{"compound": "a-SiO2 (4.1 OH/nm²)", "system": "reaction [C7H17NO2Si]H* + MoO2Cl2 → [C7H17NO2Si]MoO2Cl* + HCl at a full inhibitor layer of (3-aminopropyl)triethoxysilane (bound by APTES + H* → SiC7H18NO2* + C2H6O; 1.4 per nm²), less one molecule per cell,, in-plane cell area 1.45 nm², pressure of the gas 10 Pa", "method": "transition-state theory on r²SCAN+rVV10", "remark": "not checked against measurements; one patch of a glass that a learned potential made; the slab has a lower form; with estimated vibrations", "log10(r_net / s⁻¹) per site at 250 °C, competing reactions neglected": -1.1, "log10(r_net / s⁻¹) per site at 400 °C, competing reactions neglected": -0.9, "log10(r_net / s⁻¹) per site at 550 °C, competing reactions neglected": -0.7}
{"compound": "beta-Si3N4 (0001) with 6.0 OH and 6.0 NH groups per nm²", "system": "reaction O-H* + HfCp(NMe2)3 → O-Hf(NMe2)3* + CpH (HfCp(NMe2)3 = (cyclopentadienyl)tris(dimethylamido)hafnium), in-plane cell area 1.50 nm², pressure of the gas 10 Pa", "method": "transition-state theory on r²SCAN+rVV10", "remark": "this method missed its lab check on sticking probabilities; an approximate top, which may be no true saddle; the slab has a lower form; with estimated vibrations", "log10(r_net / s⁻¹) per site at 150 °C, competing reactions neglected": -7.7, "log10(r_net / s⁻¹) per site at 250 °C, competing reactions neglected": -7.1, "log10(r_net / s⁻¹) per site at 350 °C, competing reactions neglected": -6.6, "log10(r_net / s⁻¹) per site at 450 °C, competing reactions neglected": -6.2}